Formula	Symmetry	Case	Functional	net magnetization [μB per atom]
Fe3Sn	Fm-3m	(110) surface, 8.4 Å film	rev-vdW-DF2	1.73
InFe3C	Pm-3m	-	LAK	1.33
Co2PdNi	Pmmm	(110) surface, 4.2 Å film	r2SCAN	1.28
MoVO5	P4/n	2D sheet, 2 ML	HSE06	0.14